Computed values

vacancy-ordered double perovskite cesium tellurium chloride (space group Fm3̄m, No. 225), under an applied pressure of 2 GPa | WC | calculated minimum direct band gap: 2.640 eV
realgar (arsenic monosulfide) (space group P2₁/c, No. 14) | HSE06@PBE | calculated minimum direct band gap: 2.434 eV